DFT-r2SCAN gives an O vacancy with added NH near the interface of amorphous SiO2 on amorphous InGaZnO4 (6.4 Å into the amorphous InGaZnO4 from interface 1) (remark: one site in one model; a metastable level in HSE06; the glass itself may hold the carrier; the passivant doesn't stay bonded at the defect; includes a wider rearrangement of the stack; an unsure charge correction; the same calculation in HSE06 missed its lab check) a (+5/+4) charge transition level above the a-InGaZnO₄ VBM of 0.58 eV and a (+4/+3) charge transition level above the a-InGaZnO₄ VBM of 0.13 eV.